Calculations on a Pnma PtSi(100)/P6_3mc AlN(0001)A stack, fit 2 with r²SCAN+rVV10 (remark: this method failed a lab check: work of separation) yield a separation work of 4.07 J/m^2.
Calculations on a P4/mmm FePt(101)/P4_2/mnm TiO2(101) stack with r²SCAN+rVV10 yield a closest atomic contact across the interface of 1.89 Å and an interface dipole potential of 0.101 eV.